Crystal & Space group & Functional & Remark & Result \\
\hline
Rh3CuTi4 & P4/mmm, #123 & MACE-MPA-0 (machine-learned potential) & without LO-TO splitting & highest-frequency Γ mode without LO–TO splitting 268 cm-1 \\
Ba2IrPdO6 & Fm-3m, #225 & DFT-HSE06 & not the ground state; doubtful & theoretical band gap 1.3 eV \\
AgMg2GaS4 & I-42m, #121 & DFT-HSE06 & - & theoretical lowest direct band-gap energy E_dir 3.350 eV \\
CdPb4S2Se3 & Imm2, #44 & PET-MAD-S 1.6 (machine-learned potential) & - & softest optical mode frequency at q = 0 (negative if unstable) -60.67 cm-1 \\